DFT results

1. Ce3S4 (I-43d): DFT (PBE) net magnetization 0.6 Bohr magnetons per atom